DFT results

a bilayer of GaSe-type Ga2SeTe (Se-Ga-Ga-Te from the bottom) on ZrSe2 in AbC CaaC stacking, sites lettered from the bottom, anions in capitals, strained to a common lattice | optB86b-vdW (remark: not checked against measurements; rough, as the gap is nearly or fully closed; sensitive to the choice of valence shells) | energy relative to AbC AbbA stacking: 88.64 meV per unit cell | vertical separation between the closest atomic planes of neighboring layers: 3.717 Å